Calculations on vacancy-mediated migration of Al in VN (space group P-6m2, hexagonal) (on the V sublattice, in a pair with one V vacancy) with HSE06 on r2SCAN geometries (remark: not checked against measurements; a structure wasn't relaxed in its final electronic state; a hybrid on so coarse a k-mesh is unreliable in a metal; activation energies built on it missed their lab check) yield a migration barrier (within the (001) plane) of 2.20 eV.
With HSE, we obtain for migration of the Ag interstitial in o-HfO2 (space group Pca2_1, orthorhombic) (path: the lowest for long-range travel along one line, charge 0) (remark: not checked against measurements) a migration barrier of 1.11 eV.
With GGA-PBEsol, we obtain for the Zr self-interstitial in ZrAl (space group Cmcm, orthorhombic) (remark: the same calculation in r2SCAN missed its lab check on diffusion in compounds; its lowest form is Zr on Al's site plus Al interstitial) a migration barrier (along c) of 0.78 eV, an activation energy of diffusion, formation plus migration (along c, stoichiometric crystal at 300 °C) of 4.11 eV and a migration barrier counted from the lowest metastable state on its path (along c) of 0.67 eV.
Calculations on Al on Pt's site paired with one Pt vacancy in PtAl2 (space group Fm-3m, cubic) with RPBE (remark: the same calculation in r2SCAN missed its lab check on diffusion in compounds; a lower path may exist) yield a migration barrier of 2.09 eV and an activation energy of diffusion, formation plus migration (stoichiometric crystal at 300 °C) of 4.86 eV.
Calculations on vacancy-mediated migration of Cu in W (space group Pm-3n, cubic) (substitutional on the W site, paired with V_W) with r²SCAN (remark: not checked against measurements) yield a migration barrier (in all three dimensions) of 3.08 eV, a top of the highest hop in which the guest moves (above the lowest guest-vacancy pair) of 2.60 eV and a solute-vacancy binding energy (positive if they attract) of 0.17 eV.
With r²SCAN, we obtain for migration of the Ti interstitial in 4H-SiC (path: the lowest for long-range travel within one plane, charge +2) (remark: not checked against measurements) a migration barrier of 3.05 eV and a migration volume (positive if pressure raises the barrier) of 3.2 Å³.
Calculations on migration of the F interstitial in zinc-blende Si0.5Ge0.5 (an ordered alloy, path: the lowest for long-range travel, charge -1) with HSE (remark: not checked against measurements) yield a migration barrier of 0.93 eV, a migration volume (positive if pressure raises the barrier) of 1.1 Å³, a slope of the migration barrier with tensile biaxial strain in the (001) plane (minimum over orientations) of -73 meV/%, a slope of the migration barrier with tensile biaxial strain in the (001) plane (maximum over orientations) of 26 meV/%, a slope of the migration barrier with tensile strain under uniaxial stress along [110] (minimum over orientations) of -100 meV/% and a slope of the migration barrier with tensile strain under uniaxial stress along [110] (maximum over orientations) of 32 meV/%.
Calculations on the Rh(100) surface vacancy (fcc) (without surface reconstruction) with r²SCAN (remark: this method missed its lab check on pure metals' adatoms; may include the magnetism of the slab's underside; uses lower magnetic states in which it wasn't relaxed) yield a migration barrier of 1.04 eV and an activation energy of diffusion, formation plus migration of 1.66 eV.
With HSE, we obtain for Mn migration by the interstitial mechanism in rutile GeO2 (space group P42/mnm) (path: the lowest for long-range travel along one line, charge +3) (remark: not checked against measurements) a migration barrier of 0.67 eV and a migration volume (positive if pressure raises the barrier) of 1.3 Å³.
With GGA-PBEsol, we obtain for diffusion of the W self-interstitial in bulk C11b WSi2 (remark: not checked against measurements; a path might leave an antisite behind) a migration barrier of 1.58 eV.
Calculations on Hf on Al's site paired with one Al vacancy in HfAl (space group Cmcm, orthorhombic) with RPBE (remark: the same calculation in r2SCAN missed its lab check on diffusion in compounds; a lower path may exist) yield a migration barrier (along b) of 2.18 eV and an activation energy of diffusion, formation plus migration (along b, stoichiometric crystal at 300 °C) of 5.15 eV.
Calculations on Mo migration by the interstitial mechanism in Ti2N (space group P42/mnm) with RPBE on r2SCAN geometries (remark: not checked against measurements; a lower, disordered structure isn't counted) yield a migration barrier (along [001]) of 0.34 eV, a migration barrier (in all three dimensions) of 0.73 eV and a solution energy at the highest saddle (against bulk Mo) of 6.19 eV.
With HSE, we obtain for migration of the S interstitial in InGaZnO4 (space group P2/m, monoclinic) (with its cations ordered, path: the lowest for long-range travel along one line, charge +2) (remark: not checked against measurements) a migration barrier of 1.46 eV.
With RPBE, we obtain for the Ni vacancy on Ni/Si-terminated δ-Ni2Si(001) (ideal surface with the energetically preferred termination) (remark: the same calculation in r2SCAN missed its lab check on pure metals' adatoms; a lower path may exist; a lower form of the defect may exist; this ideal face wouldn't be stable in equilibrium) a migration barrier (across [010]) of 1.48 eV and an activation energy of diffusion, formation plus migration (across [010], stoichiometric crystal at 300 °C) of 1.90 eV.
Calculations on Nb vacancy migration in Nb4N3 (space group I4/mmm, tetragonal) (native-atom diffusion, not impurity diffusion) with r²SCAN (remark: not checked against measurements; activation energies built on it missed their lab check) yield a migration barrier (within the (001) plane) of 3.21 eV and a upper bound on the migration barrier (in all three dimensions) of 4.25 eV.
With GGA-PBEsol, we obtain for the Cu–vacancy pair moving on the Au sublattice in Au (path: the lowest for long-range travel) a migration barrier of 0.62 eV.
With HSE06 on r2SCAN geometries, we obtain for vacancy-mediated migration of Cu in TaN (space group P-6m2, hexagonal) (substitutional on the N site, paired with V_N) (remark: not checked against measurements; a hybrid on so coarse a k-mesh is unreliable in a metal; activation energies built on it missed their lab check) a migration barrier (within the (001) plane) of 3.48 eV.
With RPBE on r2SCAN geometries, we obtain for vacancy-mediated migration of W in NbC (space group Fm-3m, cubic) (substitutional on the Nb site, paired with V_Nb) (remark: not checked against measurements; the ideal crystal is unstable in this method; activation energies built on it missed their lab check) a migration barrier (in all three dimensions) of 4.55 eV and a top of the highest hop in which the guest moves (above the lowest guest-vacancy pair) of 4.44 eV.
Calculations on the scandium vacancy on the scandium-terminated (111) face of ScAl in the CsCl structure (ideal surface with the energetically preferred termination) with RPBE (remark: the same calculation in r2SCAN missed its lab check on pure metals' adatoms; uses lower magnetic states in which it wasn't relaxed; this ideal face wouldn't be stable in equilibrium) yield a migration barrier of 1.30 eV and an activation energy of diffusion, formation plus migration (stoichiometric crystal at 300 °C) of 1.62 eV.
Calculations on migration of the Mg interstitial in monoclinic ZrO2 (space group P2_1/c, monoclinic) (path: the lowest for long-range travel, charge +2) with GGA-PBEsol (remark: not checked against measurements) yield a migration barrier of 2.50 eV.
With GGA-PBEsol, we obtain for the La vacancy on Al/La-terminated C15 Al2La(111) (top atoms shifted to the lowest form found in the cut's own cell) (remark: the same calculation in r2SCAN missed its lab check on pure metals' adatoms; a lower form of the defect may exist) a migration barrier of 1.54 eV and an activation energy of diffusion, formation plus migration (stoichiometric crystal at 300 °C) of 3.16 eV.
With RPBE, we obtain for diffusion of the interstitial C along the Σ3 (112)[1-10] symmetric tilt grain boundary in CsCl-type RuAl (remark: not checked against measurements) a migration barrier (along [1-10]) of 2.02 eV, a migration barrier (along [11-1]) of 2.56 eV, a migration barrier in the easiest direction minus the bulk's of 0.47 eV and a migration barrier in the easiest direction minus the bulk's, plus the segregation energy of -0.85 eV.
Calculations on Si vacancy in NbSi2 (space group P6222) with RPBE (remark: the same calculation in r2SCAN missed its lab check on diffusion in compounds) yield a migration barrier (in the basal plane) of 0.47 eV, an activation energy of diffusion, formation plus migration (in the basal plane, stoichiometric crystal at 300 °C) of 2.68 eV, a migration barrier (along c) of 0.77 eV and an activation energy of diffusion, formation plus migration (along c, stoichiometric crystal at 300 °C) of 2.98 eV.
With optB86b-vdW on r2SCAN geometries, we obtain for vacancy-mediated migration of Ru in ZrC (space group Fm-3m, cubic) (substitutional on the C site, paired with V_C) (remark: not checked against measurements; activation energies built on it missed their lab check) a migration barrier (in all three dimensions) of 2.33 eV and a top of the highest hop in which the guest moves (above the lowest guest-vacancy pair) of 0.28 eV.
With PBEsol on r2SCAN geometries, we obtain for migration of the Si interstitial in Ti2CN (space group I4_1/amd, tetragonal) (chemically ordered alloy) (remark: not checked against measurements) a migration barrier (along [100]) of 1.45 eV, a migration barrier (in all three dimensions) of 2.57 eV and a solution energy at the highest saddle (against bulk Si) of 8.22 eV.
With HSE, we obtain for Ru migration by the interstitial mechanism in diamond-cubic Ge (space group Fd-3m) (path: the lowest for long-range travel, charge 0) a migration barrier of 0.48 eV.
Calculations on migration of the Ge interstitial in α-quartz SiO2 (path: the lowest for long-range travel along one line, charge +2) with DD-r2SCAN (remark: not checked against measurements) yield a migration barrier of 0.11 eV, a migration volume (positive if pressure raises the barrier) of -2.1 Å³, a slope of the migration barrier with tensile biaxial strain in the (001) plane of 9 meV/%, a slope of the migration barrier with tensile strain under uniaxial stress along [100] (minimum over orientations) of -34 meV/% and a slope of the migration barrier with tensile strain under uniaxial stress along [100] (maximum over orientations) of 29 meV/%.
With PBEsol on r2SCAN geometries, we obtain for Mg migration by the vacancy mechanism in NiAl (space group Pm-3m) (on Ni's site, paired with a vacancy of Ni) (remark: not checked against measurements; an upper bound; activation energies built on it missed their lab check) a migration barrier (in all three dimensions) of 2.69 eV and a top of the highest hop in which the guest moves (above the lowest guest-vacancy pair) of 1.27 eV.
With optB86b-vdW on r2SCAN geometries, we obtain for Ge migration by the vacancy mechanism in MoSi2 (space group I4/mmm) (on Si's site, paired with a vacancy of Si) (remark: not checked against measurements; activation energies built on it missed their lab check) a migration barrier (within the (001) plane) of 0.65 eV, a upper bound on the migration barrier (in all three dimensions) of 1.23 eV and a top of the highest hop in which the guest moves (above the lowest guest-vacancy pair) of 0.42 eV.
Calculations on atomic Si(ads) on the Si-terminated (011) plane of MnP-type PdSi (ideal surface with the energetically preferred termination) with GGA-PBEsol (remark: the same calculation in r2SCAN missed its lab check on pure metals' adatoms; this ideal face wouldn't be stable in equilibrium) yield a migration barrier (along [100]) of 0.59 eV, an activation energy of diffusion, formation plus migration (along [100], stoichiometric crystal at 300 °C) of 0.80 eV, a migration barrier (across [100]) of 0.59 eV and an activation energy of diffusion, formation plus migration (across [100], stoichiometric crystal at 300 °C) of 0.79 eV.
Calculations on migration of the B interstitial in Mo (path: the lowest for long-range travel) with GGA-PBEsol yield a migration barrier of 1.25 eV.
Calculations on Ir_ad on fcc Ir(110) (bigger slab supercell, 160 atomic sites, without reconstruction) with RPBE (remark: the same calculation in r2SCAN missed its lab check) yield a migration barrier (along [-110]) of 0.91 eV and a migration barrier (across [-110]) of 0.91 eV.